DFT results

Q: What does MGGAC give for Al2SSe2 (I4_1md) (under uniaxial strain of -2.4% in the [110] direction)?
A: The harmonic average of the effective mass of holes over crystal directions is 0.754 m_e.